Computed values

formula  case  theory  remark  relative energy (polar Pca2_1 film = 0) [meV per formula unit]
silicon-doped HfO2 in the polar Pca2_1 phase, Si on 6.25% of cation sites  clamped to the polar phase's (001) plane at -3% biaxial strain, in its own lowest orientation, one quasi-random Hf30Si2O64 cell  DFT-PBEsol  not checked against measurements  -21.3
polar orthorhombic (Pca21) Hf0.5Zr0.5O2 with Al on 6.25% of the cation sites and compensating vacancies on 1.56% of the O sites  clamped to the polar phase's (111) plane at -2% biaxial strain, in its own lowest orientation, one quasi-random Hf15Zr15Al2O63 cell  r2SCAN+rVV10  not checked against measurements; the polar phase is strongly distorted; the best-oriented polar phase is strongly distorted  0.0